Calculated properties

A Co atom (in C3CoNO4; bonded to 3 C and N) of reacted Co(CO)3(NO) (inserted into a surface Si-Si bond) on Si(100)-(2×1) with two H atoms per dimer, one at each end (surface coverage 0.85 nm⁻²) was studied in PBEsol ΔSCF on r2SCAN+rVV10 geometries (remark: its lab check passed, but had no case like this; its calibration, in a metal, may not carry over; other products may be lower; less sure, as electrons probably drifted into a level that the hole pulls down; less sure for a transition metal in a compound), where its Co 2p3/2 core ionization energy (relative to the vacuum level of the surface with no adsorbate, calibrated using one experimental peak) equals 785.13 eV.

Within RPBE//r2SCAN+rVV10, the reaction Cl* + H* → HCl(g) (recombinative desorption) at neighbouring atoms of two dimers in one row (Si-Cl and Si-H) on otherwise H-covered Si(001)-2×1, with one P atom in the nearest like top site that isn't bonded to the site (no H on P, 2.36 nm² cell) (remark: r2SCAN+rVV10 missed its lab check on barriers; a lower path may exist) is found to have an activation energy Ea of 2.70 eV, a reverse activation barrier measured from the adsorbed final state of -0.13 eV and an overall activation energy, largest rise from any state to a later one, with desorption included of 2.83 eV.

Within LAK, cubic Li2AgAl [F-43m] (remark: not checked against measurements) is found to have a ρλ at constant λ of 8.85 ×10⁻¹⁶ Ω m².

gaseous GaF2(OH) (name: difluoro(hydroxo)gallium) was studied in ωB97X-D3(BJ), where its central atom–ligand distance d(Ga–F) equals 1.733 Å, its Ga–O distance equals 1.759 Å, its ∠F–Ga–F equals 117 degrees, its narrowest F–Ga–O angle equals 121 degrees and its maximum F-Ga-O angle equals 122 degrees.

Within r2SCAN with semicore states, an In atom (bonded to 6 O at 2.09 to 2.48 Å) in amorphous In-Ga oxide (In:Ga = 3:1) (defect-free, quenched sample 4) (remark: such values missed their lab check, which had only other elements; a learned potential made the glass; the sign means little, as η is near 1) is found to have a C_Q(¹¹⁵In) of 293 MHz.

A gadolinium dopant on a silicon site in α-silicon nitride [P31c] (Wyckoff position 6c, coordinated by 4 N at an average distance of 1.74 Å, most favourable growth conditions, Δμ_Gd = -3.14 eV and Δμ_Si = -1.6 eV relative to the elemental phases) was studied in r2SCAN with HSE06 band edges (remark: not converged with the cell's size; an unsure finite-size correction; the guest's 4f shell is frozen; not checked against measurements), where its E_f(q = +3, EF = E_VBM) equals 3.86 eV.

Within ωB97M-V//r2SCAN+rVV10, the reaction Si-H* + SiHCl3 → Si-Cl* + SiH2Cl2 on H-terminated Si0.5Ge0.5(100)-(2×1) (one H per dimer atom) (cell footprint 1.22 nm²) (remark: r2SCAN+rVV10 missed its lab check on barriers; one random arrangement of the alloy) is found to have an activation barrier relative to the adsorbed state of 1.69 eV and a transition-state energy relative to the separated reactants of 1.29 eV.

The band of the O-H stretch of OH bonded to Si (one mode per cell) at the reacting site before the step O-H* + O-MoCl4* → (O)2MoCl3* + HCl (earlier: MoCl5 binds at O-H and loses Cl as HCl) on amorphous SiO2 with 4.1 OH per nm² (1.5 nm² cell) was studied in r2SCAN+rVV10 (remark: such values missed their lab check in r2SCAN+rVV10; one small patch, and a learned potential made the glass), where its wave number (harmonic) equals 3809 cm^-1, its anharmonic vibrational frequency in the Morse approximation equals 3623 cm^-1 and its harmonic frequency with H replaced by D equals 2775 cm^-1.

Within r2SCAN ΔSCF on HSE06 geometries, a Si atom (bonded to 1 H at 1.47 Å and 3 O at 1.59 to 1.69 Å; bonded to the added H; 0.1 Å into the amorphous Al2O3 from the interface) at an O vacancy with added H (charge +1; 0.3 Å into the amorphous Al2O3 from the interface) in a stack of amorphous Al2O3 on amorphous SiO2 (remark: atoms' shifts narrowly missed their lab check; one small model of the interface; includes a wider rearrangement of the stack; the frozen core made Si's shifts 12% too large in test molecules; includes this model's interface dipole) is found to have a Si 2p XPS peak shift toward higher binding energy from the average position inside the amorphous SiO2 before the defect is introduced of -0.21 eV.

Within harmonic transition-state theory on rev-vdW-DF2, Cl atom transfer from adsorbed Ta(CH3)3Cl2 to the Al-terminated Al3Ta(110) surface, leaving Ta(CH3)3Cl* (remark: this method missed its lab check on barriers; an adsorbed state has a lower form, perhaps behind a barrier) is found to have a log10 of the rate constant of the forward reaction in s⁻¹ at 200 °C of 9.2, a log10 of the rate constant of the forward reaction in s⁻¹ at 300 °C of 9.7 and a log10 of the rate constant of the forward reaction in s⁻¹ at 400 °C of 10.0.

The etch step (*Ge)(*GeH)2GeH + H2O(g) + NH3(g) → (*Ge)(*GeH)2Ge(OH) + H2(g) + NH3(g) (H2O replacing H, with NH3 as the proton's relay) on H-terminated Ge(110) (one H per surface Ge atom) (computational cell spanning 1.36 nm² in the surface plane) was studied in HSE06-D3(BJ)//r2SCAN+rVV10 with a ωB97M-V cluster correction (remark: not checked against measurements), where its co-adsorption energy of the two reactant molecules (negative if bound) equals -0.56 eV, its net energy change from isolated reactants to isolated products equals 0.04 eV, its E(adsorbed products) − E(separated reactants) equals -0.28 eV and its E_des (both gaseous products together) equals 0.32 eV.

The Mo-Cl complex formed by replacing two Cu atoms with one Mo and one Cl in cubic copper (Cu) [Fm-3m] (108-site supercell, 3.96 Å apart, on lattice sites 3.57 Å apart, sharing no host neighbours) was studied in r2SCAN, where its nearest Cl–Cu separation equals 2.41 Å and its offset Δr(Cl) from the lattice site equals 0.35 Å.

A selenium dopant on an arsenic site in zinc-blende indium arsenide (charge state +1) was studied in r2SCAN (remark: the host's gap nearly or wholly closes in this functional), where its Se–In stretching force constant for the 4 nearest In neighbors equals 2.6 eV/Å².

Within r2SCAN, a defect pair of hydrogen in an interstitial position and a phosphorus dopant on a silicon site in tetragonal hafnium silicate (HfSiO4) [I41/amd] (charge 0, Cs symmetry, local vibrational mode: the 3rd highest of 6, a bend or wag of H across its bond to P) (remark: may lie within the host's longitudinal optical band) is found to have a fraction of the mode's kinetic energy localized on the defect's H atom of 0.82, a kinetic energy distribution (KED) fraction for the more strongly contributing of 2 O atoms located 1.61 Å from the defect P of 0.08, a fraction of the mode's kinetic energy on an O atom 1.61 Å from the defect's P (smaller fraction of 2 such atoms) of 0.08 and a tilt of the defect H atom's oscillation direction away from the c-axis of 90 degrees.

the reaction HF* + O* → OH* + F* on W(110) was studied in RPBE//rev-vdW-DF2, where its activation energy Ea (reference: reactants adsorbed separately) equals 0.12 eV.

Within r2SCAN+rVV10, the etch step *NH + HBr(g) → Br (on 1 Ga) + *NH-H (HBr splitting its H-Br bond; once the site has reacted with 1 HBr) on clean GaN(10-10) surface (computational cell spanning 0.99 nm² in the surface plane) is found to have a N-H distance at the transition state (a bond that the reaction forms) of 1.57 Å, a scissile Br–H bond length in the transition structure of 1.57 Å and a lower bound on the imaginary frequency of the transition state of 457 cm^-1.

The reaction O-H* + HfCl4 → O-HfCl3* + HCl at a full inhibitor layer of 3-hexyne (bound by hexyne + H* → C6H11*; 2.7 per nm²), less one molecule per cell, on a-MoO3 surface (4.1 OH nm⁻²) representing the native oxide of molybdenum (surface cell area 1.46 nm², p = 10 Pa) was studied in transition-state theory on optB88-vdW//r2SCAN+rVV10 (remark: not checked against measurements; a surface atom is drawn up, over an unknown barrier; from a constrained structure, not a true saddle; one patch of a glass that a learned potential made; the products lie above the transition state; with estimated vibrations), where its Arrhenius Ea of the reaction from the adsorbed state at 250 °C equals 0.28 eV, its log10 k_fwd (k_fwd in s⁻¹, adsorbed reactant) at 250 °C equals 10.4 and its log10 of the probability of reaction per gas-surface collision at 250 °C equals -0.1.

Within LDA, wurtzite Al0.67Sc0.33N with C and O substituting for 2.08% and 2.08% of the anions, respectively (zero external stress, random alloy modelled by one Al32Sc16CN46O SQS, no domain walls) (remark: the same calculation in r2SCAN+rVV10 missed its lab check) is found to have a piezoelectric strain constant d33 of 31.8 pm/V, a piezoelectric strain constant d31 of -11.2 pm/V, a piezoelectric strain constant d15 of -2.5 pm/V and an effective piezoelectric coefficient d33,f of a clamped film along c of 15.27 pm/V.

AlEt3 adsorbed on hydroxylated α-Al2O3(0001), with 15.3 bridging OH per nm² (intact molecule, surface coverage 0.73 nm^-2) was studied in HSE06-D3//r2SCAN+rVV10 (remark: not checked against measurements; counts from the monomer, though the vapour can be largely dimers), where its ΔE_ads (negative means binding) equals -1.90 eV.

Within RPBE on rescaled rev-vdW-DF2 geometries, inward diffusion of H at the Si-terminated tetragonal WSi2(112) surface (the most weakly bound atom of an adsorbed layer of 9.7 H atoms/nm² (8 per cell), with the others left on the surface, from its most stable site on the surface to that up to 2.15 Å deep) (remark: not checked against measurements) is found to have a ZPE-uncorrected overall barrier of 1.64 eV.

Within r2SCAN+rVV10, HfO2, polar orthorhombic phase (Pca21) ((111) orientation, -1% biaxial strain, uniform P reversal, +P → tetragonal → -P) is found to have a mean displacement of the anion sublattice relative to the cation sublattice of 0.586 Å and a mean effective charge of an anion over its switching displacement of -1.95 e.

the transition state in the aqueous cleavage of the Si-Si bond of SiH(SiH3)2-SiH3 (a cluster model of silicon) by HF with HCl (3 further explicit waters, etchant at 1 mol/L, its parts already together, direct path with no adduct; at this point: Si-F forms, Si-Si breaks and 2 H transfers) was studied in B3LYP-D4/C-PCM, where its distance between the central Si and the leaving Si equals 2.887 Å, its imaginary frequency magnitude equals 154 cm^-1, its Si-F distance (forming bond) equals 1.772 Å and its ∠(incoming group···central atom–leaving group) equals 177 degrees.

tetragonal ZrGa [I41/amd] (after r2SCAN structural relaxation) was studied in HSE06, where its product of bulk resistivity and electron mean free path for current along a, with constant mean free path equals 15.6 ×10⁻¹⁶ Ω m², its resistivity–mean free path product for transport along c, constant-λ approximation equals 44.6 ×10⁻¹⁶ Ω m² and its resistivity × mean free path (constant MFP, based on direction-averaged conductivity) equals 20.0 ×10⁻¹⁶ Ω m².

Within r2SCAN-D4/SMD//B3LYP-D4 with 12 explicit outer waters, the aqueous equilibrium [Au(OH)(H2O)] ⇌ [Au(OH)2]⁻ + H⁺ (remark: the same calculation in ωB97M-V/SMD missed its lab check; the method's mean absolute error on like measurements is 2.6 log units) is found to have a −log Ka at 25 °C of 6.8.